tetragonal Ca2MgNSb [P4/mmm] by DFT-PBEsol => volume 20 Å³/atom
orthorhombic CsRbLi4AsP [Pmm2] by DFT (r2SCAN) => volume 25 Å³/atom